We ran PBE+D3(BJ) on trigonal NbSeTe (P3m1, trigonal) (-3.6% (0001) biaxial strain, out-of-plane dimension fixed) and found that its average distance from each atom to its closest neighbor is 2.649 Å, its distance from selenium to the closest atom in its first coordination shell is 2.572 Å and its maximum distance from Se to its first-shell neighbors is 2.591 Å.
When a two-dimensional crystal of GeBi2Te4 (uniaxial strain of +2% parallel to the shortest primitive vector, no Poisson relaxation) is calculated with PBEsol, the average distance from each atom to its closest neighbor is 3.002 Å, the thickness excluding van der Waals radii is 10.83 Å, the distance from tellurium to the closest atom in its first coordination shell is 2.969 Å and the maximum distance from Te to its first-shell neighbors is 3.241 Å.
When KNbO3 (Amm2) (+2% biaxial strain in the (100) plane, other dimensions held) is calculated with PBEsol, the average distance from each atom to its closest neighbor is 2.070 Å, the distance from niobium to the closest atom in its first coordination shell is 1.869 Å and the maximum distance from Nb to its first-shell neighbors is 2.244 Å.
When orthorhombic TaMoC2 (Pmm2, orthorhombic) (keeping the WMoC2 lattice) is calculated with PBEsol, the average distance from each atom to its closest neighbor is 2.171 Å and the avg. NN distance at the Ta site (6 neighbors) is 2.208 Å.
When a two-dimensional crystal of Sb2SeTe2 (uniaxial strain of +1% parallel to the shortest primitive vector, no Poisson relaxation) is calculated with PBEsol, the average distance from each atom to its closest neighbor is 2.935 Å, the thickness excluding van der Waals radii is 7.187 Å, the distance from antimony to the closest atom in its first coordination shell is 2.799 Å and the maximum distance from Sb to its first-shell neighbors is 3.137 Å.
When hexagonal HgZnSe2 (P63mc, hexagonal) (keeping the HgZnS2 lattice) is calculated with r2SCAN, the average distance from each atom to its closest neighbor is 2.394 Å and the avg. NN distance at the Se site (4 neighbors) is 2.456 Å.
When cubic RbSnF3 (Pm-3m, cubic) (keeping the CsSnF3 lattice) is calculated with PBEsol, the average distance from each atom to its closest neighbor is 2.554 Å and the avg. NN distance at the Rb site (12 neighbors) is 3.335 Å.
When orthorhombic Hf3Zr2N5 (Immm, orthorhombic) (-4.5% axial strain along [010] at fixed cross-section) is calculated with PBEsol, the average distance from each atom to its closest neighbor is 2.157 Å, the distance from hafnium to the closest atom in its first coordination shell is 2.157 Å and the maximum distance from Hf to its first-shell neighbors is 2.266 Å.